| Compound | Symmetry | Method | Result |
|---|---|---|---|
| Cu₁₂Ni₅Ca₂ | #166 | r2SCAN | maximum zone-center phonon frequency without the nonanalytic correction 317 cm^-1; frequency of the lowest-lying optical mode 78 cm^-1; vibrational frequency of calcium moving in phase with its own copies 183 cm^-1 |
| margarosanite (PbCa₂Si₃O₉) | - | r2SCAN | calculated VBM–CBM gap 4.93 eV |